First-principles data

Within rev-vdW-DF2, CaGeCl4 (C2/m, monoclinic) is found to have a lowest q = 0 optical phonon frequency ν_opt (minus sign if imaginary) of -65.07 cm-1.
Within rVV10, C12H20CoN2O12 (C2/m, monoclinic) (at p = 0.5 GPa) is found to have a magnetic moment per atom of 0.06 μB per atom.
Within r2SCAN, intermetallic NiPd2Fe (P4/mmm, tetragonal) ((001) biaxial strain, ε = -1%) is found to have a cell volume per atom of 13.2 Å³ per atom.
Within r2SCAN, MgIn2SiN4 (I-42m) is found to have a harmonic mean of the directional hole effective masses of 1.140 m0.
TiPdAu (I4mm) (-1% uniaxial strain along [110]) was studied in PBEsol, where its calculated band gap equals 0.00 eV.
intermetallic Hf4Zn2Ga5 (P2/m, monoclinic) was studied in r2SCAN+SOC, where its near-Fermi-level density of states (DOS, window half-width ≈ 0.4 eV) equals 0.380 states/eV per atom.
Zr3Si5C8 (P3m1, trigonal) was studied in PET-OMat-S (machine-learned potential), where its lowest q = 0 optical phonon frequency ν_opt (minus sign if imaginary) equals 32.67 cm-1.
Within r2SCAN+D3(BJ), PdGeS4 (P2/m, monoclinic) (in the PdGeSe4 lattice) is found to have an average nearest-neighbor distance ⟨d_NN⟩ of 2.427 Å and a mean S-site bond distance (CN = 3) of 2.443 Å.
Within r2SCAN, Hf4N (Cmce) (at 5 GPa) is found to have an a-axis lattice constant of 6.312 Å, a b lattice parameter of 11.11 Å, a cell parameter along the c axis of 5.081 Å, a volumetric mass density of 13.57 g/cm^3, an average nearest-neighbor distance ⟨d_NN⟩ of 2.202 Å and a minimum first-shell distance around N of 2.195 Å.
barium titanium niobium oxide (Ba2TiNbO6) (P4/mmm, tetragonal) was studied in LDA, where its heat of formation equals -3.41 eV per atom.
C16H22Br6F2N2Pb (P-1, triclinic) was studied in r2SCAN+rVV10, where its heat of formation equals -0.35 eV per atom.
Within LDA, C8H18As2O4 (C2/m, monoclinic) is found to have a calculated band gap of 4.07 eV.
PdCo3SiGe3 (Cm, monoclinic) ((100) biaxial strain, ε = -1.6%) was studied in HISS, where its near-Fermi-level density of states (DOS, window half-width ≈ 0.2 eV) equals 0.208 states/eV per atom, its strain energy equals 5.046 meV per atom and its average in-plane stress (tensile positive) equals -4.145 GPa.
potassium sodium copper sulfide (KNaCu2S2) (Pnnm, orthorhombic) was studied in PBEsol (remark: doubtful: it relaxed to a cell whose proportions differ from the given one's by over 8%), where its heat of formation equals -0.68 eV per atom.
Within r2SCAN, a 2D slab of SbTeCl is found to have an average nearest-neighbor distance ⟨d_NN⟩ of 2.909 Å, a thickness between the outermost atoms of 3.306 Å, an a-axis lattice constant of 4.175 Å and a mean Sb-site bond distance (CN = 6) of 2.923 Å.
Within PET-MAD-S 1.6 (machine-learned potential), In7GaAs5Sb3 (R3m, rhombohedral) is found to have a lowest q = 0 optical phonon frequency ν_opt (minus sign if imaginary) of 20.59 cm-1.